At the MACE-MPA-0+D3(BJ) (machine-learned potential) level, trigonal Cd2AsCl (P3m1) (remark: doubtful: it relaxed to a cell whose proportions differ from the given one's by over 8%) shows an elastic modulus C44 of 6.30 GPa, a polycrystalline Poisson's ratio ν (Hill average) of 0.442, a v_L (polycrystal) of 2.721 km/s, a shear sound speed (polycrystalline) of 0.880 km/s and a Debye temperature from elastic wave velocities of 98.36 K. According to PBE+D3(BJ), ZrSnSe4 (P2/m) has a D(E) averaged from about 0.2 eV below to about 0.2 eV above E_F of 0.238 states/eV per atom. According to DFT-LDA, MnFe3 (R-3m) has a magnetization M of 1.75 Bohr magnetons per atom. At the GGA-PBEsol level, tetragonal VTa3O10 (P-4) shows an a-axis lattice constant of 6.942 Å and a unit-cell edge length c of 3.960 Å. At the GGA-PBEsol level, a Pt atom occupying a Cu lattice site in orthorhombic CuNiCo2 (Pmm2) (12.5% Pt) shows an a-axis lattice constant of 2.473 Å, a lattice parameter b of 4.069 Å, a unit-cell edge length c of 4.280 Å, a mean distance between the dopant and its 12 nearest neighbours of 2.518 Å and a per-atom volume change ΔV/V_0 of 1.329 %. At the DFT-LDA level, SnGeSi4 (P3m1) (remark: doubtful: the gap is so narrow that the bands may be crossed or inverted) shows a calculated minimum direct energy gap of 0.242 eV. According to r²SCAN, a Cd atom occupying a Li lattice site in monoclinic AgLiCl2 (C2/m) (1 in 8) (remark: doubtful: it includes the strain energy of another functional's geometry) has a substitution energy of 3.52 eV. According to PET-OMAD-S (machine-learned potential), orthorhombic Al3Ga2AsSb4 (Imm2) has a lowest q = 0 optical phonon frequency ν_opt (minus sign if imaginary) of 45.60 cm^-1.